Simulation summary

pyroxmangite (MnSiO3) [P-1] / r2SCAN+U / K_0 99 GPa [measured: MnSiO3 (clinopyroxene P21/c): bulk modulus 102 GPa]
bismuth cobalt oxide (Bi11Co2O20) [P1] / r2SCAN+U / K_0 46 GPa
intermetallic Sr2Mg3Ga2 [C2/m] / r²SCAN / K_0 34 GPa
CuBaTeO6 [P312] / r²SCAN / K_0 93 GPa
yttrium cobalt copper germanide (Y2CoCuGe4) [Amm2] / r²SCAN / K_0 104 GPa
gadolinium molybdenum boride (GdMoB4) [Pbam] / r²SCAN / K_0 217 GPa
gallium tin fluoride (GaSnF5) [Immm] / r²SCAN / K_0 79 GPa
MnCoB2 [Amm2] / r²SCAN / K_0 234 GPa
intermetallic U4RhGa12 [Im-3m] / r²SCAN / K_0 99 GPa
ZnTiF6 [Fm-3m] / r²SCAN / K_0 96 GPa
intermetallic Sr4ZnIn3 [P4/mmm] / r²SCAN / K_0 30 GPa
lanthanum palladium zinc arsenide (La2Pd4ZnAs3) [P-4m2] / r²SCAN / K_0 113 GPa